Computed values

compound  symmetry  case  method  formation energy [eV]
Mo3VS5Se3  P3m1  neutral Mo vacancy (site 3 of 3), 36-atom cell, from the pure elements  r²SCAN+D3(BJ)  6.07